DFT results

At the r2SCAN, with a whole hole level, AuCrS2 [P6_3/mmc] (element: S, hole: whole) shows a position of the first maximum in the first derivative of the full-core-hole S K-edge XAS spectrum of 2470.4 eV, a position of the lowest-energy peak in the sulfur K-edge X-ray absorption spectrum calculated with a full 1s core hole of 2472.7 eV, an absorption cross-section at the first S K-edge peak with a full core hole of 0.119 Mb and an energy of the strongest S K-edge peak (full core hole) of 2479.4 eV.